First-principles data

crystal & space group & case & functional & remark & result \\
\hline
TaW$_{3}$Si$_{8}$ & C2/m & neutral point defect H$_\text{i}$, 36-site supercell & DFT-PBE & - & largest shift of a host atom 0.130 Å \\
Pt$_{3}$Se$_{4}$Te$_{2}$ & P3m1 & - & PBE+D3(BJ) & - & lattice constant a 3.876 Å; lattice constant c 14.56 Å \\
In2PAs & Pmn21 & (100) surface, 8.6 Å film & r2SCAN+D3(BJ) & - & electron affinity 4.00 eV \\
cubic aluminium phosphide & - & neutral point defect Cu$_\text{i}$, in the phosphorus-rich limit, using a cell of 54 atoms & PET-OMat-S (machine-learned potential) & - & formation energy 1.08 eV \\
VF$_{4}$ (vanadium tetrafluoride) & - & point defect O$_\text{F}$ (1-fold site) in a sheet, 6.25% O substitution & DFT (LDA) & - & change in area per atom -0.468 % \\
(11$\bar{2}$0) Al$_{4}$P$_{2}$S$_{3}$ surface & P$\bar{6}$m2 & film 15.1 angstroms in thickness & DFT-PBE & - & density of states within about 0.2 eV of the Fermi level 0.149 states/eV per atom \\
AgMg$_{2}$GaS$_{4}$ & Pmn2$_{1}$ & point defect Au$_\text{Ag}$, 1 of 4 replaced & DFT-PBEsol & - & lattice constant a 7.987 Å; lattice constant b 6.737 Å; lattice constant c 6.459 Å; mean distance from the doped site to its 4 nearest neighbours 2.508 Å; change in volume per atom -0.222 % \\
(11$\bar{2}$0) Ga$_{5}$PAs$_{2}$Sb$_{2}$ surface & R3m & film 8.2 angstroms in thickness & DFT-r2SCAN & - & ionization energy 5.06 eV \\
RuNiAgAl$_{2}$ & I4mm & - & DFT-PBEsol & - & lowest optical phonon at the zone centre (negative if imaginary) 110.3 cm⁻¹ \\
(11$\bar{2}$0) RbYS$_{2}$ surface & R$\bar{3}$m & film 8.2 angstroms in thickness & DFT-r2SCAN & - & surface energy 0.66 J/m2 \\
(100) SnSi$_{2}$ surface & Imma & 8.1-Å-thick slab passivated with hydrogen & DFT-PBEsol & - & surface energy relative to the bulk and H2 molecules 0.146 J/m² \\
AlGa$_{3}$N$_{2}$P$_{2}$ & P3m1 & neutral point defect Vac$_\text{P}$ (next to 3 Al and 1 Ga), (0001) biaxial strain ε = +2.4%, 32-atom cell, relative to the pure elements & r2SCAN+D4 & - & formation energy 3.15 eV \\
(100) tetragonal copper cadmium germanium selenide surface & - & film 14.3 angstroms in thickness & PET-MAD-S 1.6 (machine-learned potential) & - & surface energy 0.71 J/m2 \\
(10$\bar{1}$1) Mn$_{4}$Cu surface & R$\bar{3}$m & film 6.4 angstroms in thickness & DFT-PBEsol & doubtful & work function 4.52 eV \\
Li$_{4}$BaP$_{2}$ & I4$_{1}$/amd & neutral point defect P$_\text{i}$, 28-atom simulation cell, with respect to the elemental phases & DFT-PBEsol & - & formation energy 0.47 eV \\
Bi$_{3}$TeSe$_{2}$ & P3m1 & neutral point defect Vac$_\text{Bi}$ (site 6 of 6), 36-site supercell & rev-vdW-DF2 & doubtful: the moment doesn't fit the electron count, so bands are partly filled on this k-mesh & net spin moment of the cell 0.801 μB; largest spin moment on one atom 0.066 μB \\
Li$_{2}$SeS & P6$_{3}$mc & - & DFT-PBEsol & - & mean electron effective mass 0.34 m_e \\
Al2PAs & R3m & Ge substituting for Al (next to 1 As and 3 P), under +4.5% of biaxial strain in the (0001) plane ({111} on the underlying cubic axes), 1 in 14 & MACE-MPA-0 (machine-learned potential) & - & substitution energy 1.33 eV \\
(11$\bar{2}$0) HfTaC$_{2}$ surface & R$\bar{3}$m & film 8.0 angstroms in thickness & DFT-r2SCAN & - & work function 3.64 eV \\
YMnAl & P4/nmm & (100) surface, 10.5 Å film & DFT (LDA) & - & work function 3.41 eV \\
ZrSnSi2SO7 & Cm & - & DFT-PBE & - & hole mass (harmonic mean over directions) 1.382 m_e; energy of mixing from Zr2Si2SO7 and Sn2Si2SO7 in the Cm structure -28.81 meV/atom \\
ScAlO$_{3}$ (scandium aluminate) & R3c & (11$\bar{2}$0) surface plane, film 5.1 angstroms in thickness & r2SCAN+D3(BJ) & - & surface energy 1.84 J/m2 \\
TiVC2 & P4/mmm & (110) surface, 4.2 Å film & DFT-PBEsol & - & surface energy 1.83 J/m2 \\
Au3PS3 & R3c & neutral P vacancy, 28-atom cell & DFT-PBEsol & doubtful: the moment doesn't fit the electron count, so bands are partly filled on this k-mesh & net spin moment of the cell 1.221 μB; largest spin moment on one atom 0.141 μB \\
YCI & - & free-standing 2D crystal & DFT-r2SCAN & - & lattice constant a 3.909 Å; lattice constant b 7.291 Å; height between the outermost atoms 6.955 Å \\
Sr$_{2}$TiSnO$_{6}$ & I4/m & - & SevenNet-0+D3(BJ) (machine-learned potential) & - & formation energy -2.83 eV/atom \\
WMoTe4 & P21/m & - & PBE+D3(BJ) & - & formation energy -0.16 eV/atom \\
CoNiSi4 & P4/mmm & Mn substituting for Ni, 1 in 4 & WC & - & density of states within about 0.4 eV of the Fermi level 0.341 states/eV per atom; spin polarisation near the Fermi level -5.42 %; net spin moment of the cell 0.437 μB; largest spin moment on one atom 0.347 μB \\
(11$\bar{2}$0) B$_{4}$N$_{2}$PAs surface & P3m1 & film 7.4 angstroms in thickness & SevenNet-0 (machine-learned potential) & doubtful: the cells may differ in a second way, such as a distortion that only some of them made, so their differences needn't come from the stated change & surface energy -0.28 J/m2 \\
LiCoAs & P4/nmm & - & DFT (LDA) & - & density of states within about 0.2 eV of the Fermi level 0.783 states/eV per atom \\
(11$\bar{2}$0) SrAu$_{2}$ surface & P6/mmm & film 7.2 angstroms in thickness & r2SCAN+rVV10 & - & work function 3.53 eV \\
ZrTi$_{2}$C$_{3}$ & P$\bar{3}$m1 & neutral point defect Vac$_\text{Zr}$, 24-atom simulation cell, with respect to the elemental phases & DFT-r2SCAN & - & formation energy 8.97 eV \\